DFT results

hafnium zirconium niobium nitride (Hf2ZrNbN3) [#160], (11-20) facet, 4.8 Å film by DFT (LDA) → calculated VBM–CBM gap 0.00 eV
SbAgSe2 [R-3m] by DFT-r2SCAN → a 4.099 Å, c-axis lattice parameter 19.67 Å, theoretical density 6.746 g/cm^3, mean nearest-neighbour distance 2.869 Å, mean bond length at the Sb site for 6-fold coordination 2.898 Å; vs expt.: density = 6.6 g/cm³ (rhombohedral)
InGa3As2Sb2 [#8] by DFT-r2SCAN → incompressibility 57 GPa
21R-SiC [R3m] by DFT-HSE06 → calculated widest band gap in the vicinity of the Fermi level 2.735 eV, calculated HOMO-LUMO energy gap ΔE_HL 2.735 eV; vs expt.: band gap = 2.85 eV (21R, indirect, exciton energy gap (exciton binding energy not added), low temperature, optical absorption and luminescence)